{"compound": "β-N4Sn3 (0001) surface", "system": "8.7-Å-thick slab", "method": "PBEsol", "work function φ [eV]": 5.78}
{"compound": "ordered InAs0.5Sb0.5", "space_group": "#160", "system": "neutral indium-on-arsenic antisite defect (site 1 of 2), supercell size: 32 atoms, reference: pure elements", "method": "PBEsol", "defect formation enthalpy ΔH_f [eV]": 1.59}
{"compound": "HfNi2Si2 (100) surface", "space_group": "#139", "system": "5.6-Å-thick slab", "method": "PBE", "work function φ [eV]": 4.59}
{"compound": "1T-HfSe2", "space_group": "P-3m1", "system": "sheet, 2 layers", "method": "PBE+D3(BJ)", "electron affinity (EA) [eV]": 5.02}